DFT results

r²SCAN+rVV10 run on C₂H₆ adsorbed on bare θ-TaN(0001), ending in Ta, coverage 1.12 per nm², intact (remark: the surface is metastable, as it has a lower form) finished: net Bader charge on the adsorbate = -0.08 e, work function change on adsorption = -0.71 eV
rev-vdW-DF2 run on HCOO/Ru(0001) precovered with dmpd at a density of 1.3 nm⁻², 1.59 nm² cell, dmpd: 2,4-dimethylpentadienyl finished: net Bader charge on the adsorbate = -0.65 e, work function change on adsorption = -0.08 eV, highest harmonic wavenumber of the adsorbate = 2921 cm-1
rev-vdW-DF2 run on IrCl₃ on Ir(111) with 7.8 preadsorbed CH₃ per nm², 1.03 nm² cell finished: net Bader charge on the adsorbate = -0.63 e, work function change on adsorption = 0.56 eV, highest harmonic wavenumber of the adsorbate = 349 cm-1
rev-vdW-DF2 run on SiCl₃ adsorbed on Si-terminated TaSi₂(101̄2) with 7.9 × 10¹⁴ atoms/cm² of predeposited Si, 1.53 nm² cell finished: net Bader charge on the adsorbate = -0.17 e, work function change on adsorption = 0.20 eV, highest harmonic wavenumber of the adsorbate = 543 cm-1
rev-vdW-DF2 run on MoCl₄ on Mo(321) with 7.2 preadsorbed CO per nm², 1.11 nm² cell (remark: the layer rearranges into a higher form than its reference, and a lower one may exist) finished: net Bader charge on the adsorbate = -1.02 e, work function change on adsorption = -0.08 eV, highest harmonic wavenumber of the adsorbate = 350 cm-1
rev-vdW-DF2 run on Al(CH₃)₃F on Al/Ru-terminated RuAl(110) (remark: a bond is so stretched that an adsorbate may be little more than its pieces; some starts fell apart, so it may be short-lived) finished: net Bader charge on the adsorbate = -0.57 e, work function change on adsorption (one adsorbate per 1.01 nm²) = -0.05 eV, highest harmonic wavenumber of the adsorbate = 3006 cm-1
rev-vdW-DF2 run on SiH3SiHSiH3 adsorbed on Co/Si-terminated CoSi(100) precovered with 13.7 Si per nm², 1.17 nm² cell finished: net Bader charge on the adsorbate = 0.05 e, work function change on adsorption = -0.03 eV, highest harmonic wavenumber of the adsorbate = 2150 cm-1
rev-vdW-DF2 run on CH₂N adsorbed on the Si-terminated Mo₃Si(110) surface pre-covered by 11.8 N nm⁻², 1.35 nm² cell (remark: the surface itself rearranges; the layer rearranges into a higher form than its reference, and a lower one may exist; the layer has a lower arrangement that the search missed; may include a further rebuilding of the surface) finished: net Bader charge on the adsorbate = -0.75 e, work function change on adsorption = -0.30 eV, highest harmonic wavenumber of the adsorbate = 2972 cm-1
rev-vdW-DF2 run on SiH3N(CH3)2 adsorbed on Si-terminated NbSi2(10-12) precovered with 16.9 Nb per nm², 1.53 nm² cell (remark: the surface itself rearranges; the layer rearranges into a lower form than its reference; an adsorbed state may be short-lived; it may split as it lands; the layer is metastable) finished: net Bader charge on the adsorbate = -0.92 e, work function change on adsorption = -0.27 eV, highest harmonic wavenumber of the adsorbate = 3028 cm-1
rev-vdW-DF2 run on atomic C adsorbed on Al/Cu-terminated θ-CuAl2(101) (remark: the surface itself rearranges) finished: net Bader charge on the adsorbate = -2.64 e, work function change on adsorption (one adsorbate per 1.41 nm²) = -0.04 eV, highest harmonic wavenumber of the adsorbate = 607 cm-1
rev-vdW-DF2 run on adsorbed SiH₂CH₃ on the mixed Ru/Si-terminated (110) surface of CsCl-type RuSi with a precoverage of 14.4 Si atoms per nm², 0.97 nm² cell (remark: the surface itself rearranges) finished: net Bader charge on the adsorbate = 0.06 e, work function change on adsorption = -0.02 eV, highest harmonic wavenumber of the adsorbate = 3018 cm-1
rev-vdW-DF2 run on Al(CH3)2Cl adsorbed on Al/Ni-terminated NiAl(110) precovered with 3.0 (EtCp) per nm², 1.64 nm² cell (remark: it may split as it lands) finished: net Bader charge on the adsorbate = -0.03 e, work function change on adsorption = 0.49 eV, highest harmonic wavenumber of the adsorbate = 3006 cm-1
rev-vdW-DF2 run on AlH3(N(CH3)3) adsorbed on Al-terminated γ-TiAl(110) precovered with 8.8 Cl per nm², 1.37 nm² cell (remark: the surface itself rearranges; the layer rearranges into a lower form than its reference; an adsorbed state may be short-lived; it may split as it lands; the layer has a lower arrangement that the search missed; the search may have missed a lower arrangement of the layer; may include a further rebuilding of the surface; the layer is metastable) finished: net Bader charge on the adsorbate = -0.14 e, work function change on adsorption = -1.06 eV, highest harmonic wavenumber of the adsorbate = 3067 cm-1
rev-vdW-DF2 run on H₂* on Si-terminated tetragonal WSi₂(112) with H* preadsorbed at 9.6 nm⁻², 1.24 nm² cell finished: net Bader charge on the adsorbate = -0.01 e, work function change on adsorption = -0.01 eV, highest harmonic wavenumber of the adsorbate = 4262 cm-1
r²SCAN+rVV10 run on Zr(NMe2)4 adsorbed on hydroxylated wurtzite ZnO(0001), with 5.6 bridging OH per nm², coverage 0.92 per nm², intact (remark: the slab has an unscreened polarization field; a bond of the surface opens) finished: net Bader charge on the adsorbate = 0.12 e, vacuum level shift on adsorption = 1.27 eV
r²SCAN+rVV10 run on CO2 adsorbed on bare bixbyite Y2O3(111), coverage 0.52 per nm², intact finished: net Bader charge on the adsorbate = -0.31 e, vacuum level shift on adsorption = 0.50 eV
rev-vdW-DF2 run on C2H2 adsorbed on Al/Co-terminated CoAl(110) precovered with 4.4 AlCl per nm², 0.91 nm² cell finished: net Bader charge on the adsorbate = -1.26 e, work function change on adsorption = -0.25 eV, highest harmonic wavenumber of the adsorbate = 2975 cm-1
r²SCAN+rVV10 run on O2 adsorbed on GaAs(100)-(2×2), ending in As dimers with one H each, coverage 0.78 per nm², intact (remark: a bond of the surface opens) finished: net Bader charge on the adsorbate = -1.34 e, vacuum level shift on adsorption = -0.05 eV, magnitude of the adsorbate's Hirshfeld spin moment = 0.00 μB
rev-vdW-DF2 run on Rh(CO)₂ on I-precovered Rh(111) (2.5 I/nm²), 1.57 nm² cell (remark: a ligand is bound by another atom than usual) finished: net Bader charge on the adsorbate = -0.51 e, work function change on adsorption = 0.14 eV, highest harmonic wavenumber of the adsorbate = 1762 cm-1
rev-vdW-DF2 run on PtOCp adsorbed on Pt(111) (remark: an adsorbate's ring lies on the surface, and has nearly left its metal) finished: net Bader charge on the adsorbate = -0.25 e, work function change on adsorption (one adsorbate per 1.29 nm²) = -0.96 eV, highest harmonic wavenumber of the adsorbate = 3097 cm-1
rev-vdW-DF2 run on AlH3(N(CH3)3) adsorbed on Al-terminated Al3Ti(110) precovered with 15.0 F per nm², 1.4 nm² cell (remark: the surface itself rearranges; the layer rearranges into a lower form than its reference; an adsorbed state may be short-lived; it may split as it lands; may include a further rebuilding of the surface) finished: net Bader charge on the adsorbate = 0.12 e, work function change on adsorption = -1.71 eV, highest harmonic wavenumber of the adsorbate = 3079 cm-1
rev-vdW-DF2 run on SiH₃SiH₂ on iPr-amd-precovered Ni/Si-terminated NiSi(111) (1.3 iPr-amd/nm²), 1.54 nm² cell, iPr-amd: N,N'-diisopropylacetamidinate finished: net Bader charge on the adsorbate = -0.12 e, work function change on adsorption = 0.24 eV, highest harmonic wavenumber of the adsorbate = 2144 cm-1
r²SCAN+rVV10 run on Zr(NMe2)4 adsorbed on β-Si3N4(0001) with 6.0 OH and 6.0 NH per nm², coverage 0.67 per nm², intact (remark: the surface is metastable, as it has a lower form; at best metastable, as a reacted form is lower in r2SCAN+rVV10) finished: net Bader charge on the adsorbate = 0.15 e, vacuum level shift on adsorption = -1.26 eV
r²SCAN+rVV10 run on EtOH adsorbed on α-cristobalite SiO2(101) with 4.9 Cl per nm², coverage 0.61 per nm², intact finished: net Bader charge on the adsorbate = 0.00 e, vacuum level shift on adsorption = -0.22 eV
rev-vdW-DF2 run on H₂ adsorbed on Si-terminated IrSi(011) (axes b < a < c) precovered with 12.7 F per nm², 1.57 nm² cell (remark: the surface itself rearranges; the layer rearranges into a lower form than its reference; an adsorbed state may be short-lived; the layer has a lower arrangement that the search missed; the search may have missed a lower arrangement of the layer; may include a further rebuilding of the surface; the layer is metastable) finished: net Bader charge on the adsorbate = 0.01 e, work function change on adsorption = 0.01 eV, highest harmonic wavenumber of the adsorbate = 4297 cm-1
rev-vdW-DF2 run on MoO2Cl2 adsorbed on Si-terminated tetragonal MoSi2(112) precovered with 7.3 H per nm², 1.24 nm² cell (remark: the surface itself rearranges; the layer rearranges into a higher form than its reference, and a lower one may exist; an adsorbed state may be short-lived; it may split as it lands) finished: net Bader charge on the adsorbate = -2.85 e
r²SCAN+rVV10 run on SiH2(NHtBu)2 adsorbed on bare hexagonal La2O3(0001), coverage 0.83 per nm², intact finished: net Bader charge on the adsorbate = 0.10 e, vacuum level shift on adsorption = -0.15 eV